Computed values

Formula, Symmetry, Theory, Remark, Heat of formation [eV atom⁻¹]
Hg4SnTe4Se, Cm, r²SCAN, -, -0.16
BPt₃Sr, P4mm, GGA-PBEsol, -, -0.60
Al₂O₆ScY, P3̄m1, DFT-LDA, -, -3.60
Mn2AlGa, P4/mmm, GGA-PBEsol, -, -0.20
Ni₄Pt₃, R3, GGA-PBEsol, -, -0.04
Cd3Zn4SSe6, Cm, PET-OMat-S (machine-learned potential), -, -0.67
AuF₆Hf, Fm3̄m, GGA-PBEsol, -, -2.49
AsCd₂Cl, R3m, TPSS, doubtful: it includes the strain energy of another functional's geometry, -0.33